{"compound": "orthorhombic molybdenum iron arsenide MoFeAs₂", "space_group": "Pmc2₁, #26", "method": "r²SCAN + SOC", "Fe orbital moment for magnetization along the a axis [μ_B]": 0.071}
{"compound": "tetragonal cadmium iron oxide Cd₆FeO₈", "space_group": "I4/mmm, #139", "method": "r²SCAN + SOC", "orbital moment per Fe atom (M ∥ c) [μ_B]": 0.001, "Fe orbital moment for magnetization along the a axis [μ_B]": 0.018}
{"compound": "Ta4FeRh", "space_group": "P4/mcc", "method": "r²SCAN + SOC", "orbital moment per Ta atom (M ∥ c) [μ_B]": -0.019, "orbital moment per Rh atom (M ∥ c) [μ_B]": 0.006}
{"compound": "ScFe2RuC", "space_group": "P4/mmm", "method": "r²SCAN + SOC", "orbital moment per Fe atom (M ∥ c) [μ_B]": 0.049}
{"compound": "Fe5Si", "space_group": "P4/mmm", "method": "r²SCAN + SOC", "orbital moment per Si atom (M ∥ c) [μ_B]": -0.002, "Si orbital moment for magnetization along the a axis [μ_B]": -0.002}
{"compound": "LaMnAlGe2", "space_group": "I-4m2", "method": "r²SCAN + SOC", "orbital moment per Mn atom (M ∥ c) [μ_B]": 0.021, "orbital moment per Ge atom (M ∥ c) [μ_B]": 0.002, "Mn orbital moment for magnetization along the a axis [μ_B]": 0.021, "Ge orbital moment for magnetization along the a axis [μ_B]": 0.001}
{"compound": "MoCrNi6", "space_group": "Fmmm", "method": "r²SCAN + SOC", "Cr orbital moment for magnetization along the a axis [μ_B]": 0.014, "orbital moment per Mo atom (M ∥ c) [μ_B]": 0.000, "orbital moment per Cr atom (M ∥ c) [μ_B]": -0.006}
{"compound": "orthorhombic intermetallic CrAu₆Al₂", "space_group": "Fmmm, #69", "method": "r²SCAN + SOC", "orbital moment per Cr atom (M ∥ c) [μ_B]": -0.031, "Cr orbital moment for magnetization along the b axis [μ_B]": -0.014}
{"compound": "Nb4MnSi", "space_group": "P4/mcc", "method": "r²SCAN + SOC", "orbital moment per Mn atom (M ∥ c) [μ_B]": 0.003, "Mn orbital moment for magnetization along the a axis [μ_B]": -0.006}
{"compound": "tetragonal intermetallic MnGa₄Al", "space_group": "I4/mcm, #140", "method": "r²SCAN + SOC", "orbital moment per Mn atom (M ∥ c) [μ_B]": 0.015, "Mn orbital moment for magnetization along the a axis [μ_B]": 0.019}
{"compound": "tetragonal intermetallic RhPd₃Pt₂", "space_group": "P4/mmm, #123", "method": "r²SCAN + SOC", "orbital moment per Rh atom (M ∥ c) [μ_B]": 0.107, "orbital moment per Pt atom (M ∥ c) [μ_B]": 0.079, "m_orb(Rh) for M ∥ [110] [μ_B]": 0.104, "m_orb(Pt) for M ∥ [110] [μ_B]": 0.113}
{"compound": "tetragonal sodium gadolinium titanium oxide NaGdTiO₄", "space_group": "P4/nmm, #129", "method": "r²SCAN + SOC", "orbital moment per Gd atom (M ∥ c) [μ_B]": 0.013, "Gd orbital moment for magnetization along the a axis [μ_B]": 0.015}
{"compound": "triclinic B6 Cr1 H16", "space_group": "P1̄, #2", "method": "r²SCAN + SOC", "chromium orbital moment m_orb for the [1 0.35 0.28] spin direction [μ_B]": -0.026, "chromium orbital moment m_orb for the [−0.02 1 0.10] spin direction [μ_B]": -0.010}
{"compound": "VCoPt", "space_group": "Cmcm", "method": "r²SCAN + SOC", "V orbital moment for magnetization along the b axis [μ_B]": 0.009, "Pt orbital moment for magnetization along the b axis [μ_B]": 0.018, "orbital moment per Co atom (M ∥ c) [μ_B]": 0.059, "orbital moment per Pt atom (M ∥ c) [μ_B]": 0.013}
{"compound": "monoclinic strontium indium ruthenium oxide Sr₂InRuO₆", "space_group": "C2/m, #12", "method": "r²SCAN + SOC", "ruthenium orbital moment m_orb for the [−0.03 1 0.15] spin direction [μ_B]": -0.021, "ruthenium orbital moment m_orb for the [0.78 0.01 1] spin direction [μ_B]": -0.019}
{"compound": "tetragonal manganese cobalt zinc nitride MnCo₂ZnN", "space_group": "P4/mmm, #123", "method": "r²SCAN + SOC", "Zn orbital moment for magnetization along the a axis [μ_B]": -0.002}
{"compound": "WMn2Ni9", "space_group": "P4/mmm", "method": "r²SCAN + SOC", "orbital moment per Mn atom (M ∥ c) [μ_B]": 0.016, "Mn orbital moment for magnetization along the a axis [μ_B]": 0.015}
{"compound": "tetragonal intermetallic Mn₅Co₄Ru", "space_group": "P4/mmm, #123", "method": "r²SCAN + SOC", "orbital moment per Ru atom (M ∥ c) [μ_B]": 0.069, "Ru orbital moment for magnetization along the a axis [μ_B]": 0.070}
{"compound": "CrNiIr2", "space_group": "P4/mmm", "method": "r²SCAN + SOC", "orbital moment per Ni atom (M ∥ c) [μ_B]": 0.032, "orbital moment per Ir atom (M ∥ c) [μ_B]": 0.096, "Ni orbital moment for magnetization along the a axis [μ_B]": 0.002, "Ir orbital moment for magnetization along the a axis [μ_B]": 0.104}
{"compound": "rhombohedral strontium rhodium oxide Sr₃Rh₂O₉", "space_group": "R3̄c, #167", "method": "r²SCAN + SOC", "orbital moment per Rh atom (M ∥ c) [μ_B]": 0.001, "Rh orbital moment for magnetization along the a axis [μ_B]": 0.010}
{"compound": "hexagonal cobalt zinc germanide Co₅ZnGe₃", "space_group": "P6₃/mcm, #193", "method": "r²SCAN + SOC", "orbital moment per Ge atom (M ∥ c) [μ_B]": -0.003, "Ge orbital moment for magnetization along the a axis [μ_B]": -0.001}
{"compound": "tetragonal intermetallic CrCo₂Ir", "space_group": "P4/mmm, #123", "method": "r²SCAN + SOC", "orbital moment per Ir atom (M ∥ c) [μ_B]": 0.120, "Ir orbital moment for magnetization along the a axis [μ_B]": 0.118}
{"compound": "monoclinic intermetallic Co₂Ni", "space_group": "C2/m, #12", "method": "r²SCAN + SOC", "nickel orbital moment m_orb for the [1 0 −0.79] spin direction [μ_B]": 0.044}
{"compound": "tetragonal intermetallic MnCu₈", "space_group": "I4/mmm, #139", "method": "r²SCAN + SOC", "orbital moment per Mn atom (M ∥ c) [μ_B]": 0.009, "Mn orbital moment for magnetization along the a axis [μ_B]": 0.010}